Calculated properties

Ca$_{2}$YSbO$_{6}$ (R3) | r2SCAN | conduction-band effective mass parallel to the ab plane: 0.51 mₑ | electron effective mass m$_{e}$* along the c direction: 0.50 mₑ